Computed values

Q: What does r²SCAN give for NaCoS2 (C2/c)?
A: The volume is 20 A^3/atom.

Q: What does r²SCAN+rVV10 give for RbAu2As4 (I4/mmm)?
A: The volume is 26 A^3/atom.

Task: estimate the r²SCAN+rVV10 result for LiFeSi (P21/m).
Answer: volume 13 A^3/atom

Q: What does r²SCAN+U give for RbK2FeF6 (Fm-3m)?
A: The volume is 18 A^3/atom.

Q: What does HSEsol give for Na3Tm5Ag2Te10 (C2/m)?
A: The volume is 29 A^3/atom.

Task: estimate the GGA-PBE result for marcasite MnSb2.
Answer: volume 22 A^3/atom

Task: estimate the r²SCAN result for LiAl5P4Te2 (Pmc21).
Answer: volume 23 A^3/atom

Q: What does r²SCAN+rVV10 give for Tl2AuInSe4 (I4/mcm)?
A: The volume is 27 A^3/atom.